At the r²SCAN level, Y<sub>3</sub>Zr<sub>2</sub>Pt<sub>3</sub> in P6<sub>3</sub>/mcm (remark: the magnetic order is undecided) shows a largest local moment of 0.07 μB, a saturation magnetization of 0.07 T, an abs(P(E<sub>F</sub>)) of 5 % and an energy of the lowest non-ferromagnetic order relative to the ferromagnetic state of 1 meV per magnetic atom. At the r2SCAN+U level, Rb<sub>6</sub>Fe<sub>6</sub>SnSi<sub>17</sub>O<sub>48</sub> in P1 shows a largest local moment of 3.85 μB, a saturation magnetization of 0.00 T and an energy of the lowest non-ferromagnetic order relative to the ferromagnetic state of -6 meV per magnetic atom. According to r²SCAN, Ti<sub>7</sub>Pd<sub>11</sub>In<sub>2</sub> in I4/mmm (remark: the magnetic order is undecided) has a largest local moment of 0.81 μB, a saturation magnetization of 0.00 T, an abs(P(E<sub>F</sub>)) of 0.00 % and an energy of the lowest non-ferromagnetic order relative to the ferromagnetic state of -6 meV per magnetic atom. At the r²SCAN level, OsIrAl<sub>3</sub> in I4mm (remark: the magnetic order is undecided) shows a largest local moment of 0.08 μB, a saturation magnetization of 0.01 T and an abs(P(E<sub>F</sub>)) of 43 %.